Calculations on a surface O atom (bonded to 2 Hf, and to Zr of the adsorbate; 1.4 Å below the adsorbate-free surface's top heavy atom) beside the adsorbed product of the step O-H* + Zr(NMe2)4 → O-Zr(NMe2)3* + HNMe2 on amorphous HfO2 with 6.7 OH per nm² (coverage 0.84 per nm²) with r²SCAN+rVV10 (remark: one small patch, and a learned potential made the glass; the product may have lower forms) yield a shortest O–Hf bond of 2.06 angstrom, a longest O–Hf bond of 2.07 angstrom and a bond length between surface O and adsorbate Zr of 2.16 angstrom.